With DFT (r2SCAN), we obtain for CoNiSi4 (I41/amd) a ΔH_f of -0.4 eV/atom.

Calculations on NdCrB4 (#55) with DFT-PBEsol yield a ΔH_f of -0.6 eV/atom.